First-principles data

When the gas-phase protolysis Ru(C2H5)Cp(CO)2 + HCOOH → Ru(C2H5)(HCOO)(CO)2 + CpH is calculated with transition-state theory with Eckart tunneling on PBE0-D3(BJ)//ωB97X-D3(BJ) (ωB97X-V for some structures) (remark: the same calculation in ωB97M-V missed its lab check on rates), the log10 of the rate constant in cm³ molecule⁻¹ s⁻¹ (100 °C, high-pressure limit) is -31.5, the log10 of the rate constant in cm³ molecule⁻¹ s⁻¹ (200 °C, high-pressure limit) is -28.1, the log10 of the rate constant in cm³ molecule⁻¹ s⁻¹ (300 °C, high-pressure limit) is -25.8 and the log10 of the rate constant in cm³ molecule⁻¹ s⁻¹ (400 °C, high-pressure limit) is -24.1.

We ran r²SCAN-D4/SMD//B3LYP-D4 on the aqueous cleavage of the Ga-O bond of Ga(OH)2(H2O)-OIn(OH)2(H2O) (a cluster model of an oxide of In, Ga, Zn or Sn, such as IGZO or ITO) by oxalic acid (plus 3 explicit H2O, etchant conc. 1 M, route beginning with attachment of the incoming group to the metal) (remark: this method missed its lab check; includes the metal's uptake of water; the metal may hold too few waters; forms with a further bridge, which can be much lower, were left out) and found that its Gibbs energy of the product complex relative to the separated reactants (25 °C) is -37.2 kJ/mol.

When the aqueous cleavage of the In-N bond of In(OH)2(H2O)-NH2 (a cluster model of InN) by HBr (3 further explicit waters, etchant at 1 mol/L, its parts already together, a path on which the metal first binds the new group) is calculated with ωB97M-V/SMD//B3LYP-D4 (remark: this method missed its lab check; includes the metal's uptake of water; the metal may hold too few waters), the electronic energy of the reactant complex relative to the separated reactants is -122.4 kJ/mol, the electronic energy of the first transition state relative to the separated reactants (In-Br forms) is -119.1 kJ/mol, the electronic energy of the intermediate relative to the separated reactants (with the bond whole and a new group other than water on the metal) is -139.5 kJ/mol, the electronic energy of the second transition state relative to the separated reactants (In-N breaks) is -96.5 kJ/mol and the electronic energy of the product complex relative to the separated reactants is -120.2 kJ/mol.

When an O atom (bonded to 2 Ga and 1 Zn; 2.53 Å from the defect) at an O vacancy (charge +2; the missing O was bonded to 2 Ga and 1 Zn; nearest metals Zn at 1.8 Å, Ga at 2.2 Å, Ga at 2.3 Å, Zn at 2.9 Å and Zn at 3.4 Å) in InGaZnO$_4$ in the amorphous state is calculated with r²SCAN (remark: such values missed their lab check; a learned potential made the glass), the quadrupole coupling C_Q of ¹⁷O is 4.47 MHz and the field-gradient asymmetry η is 0.65.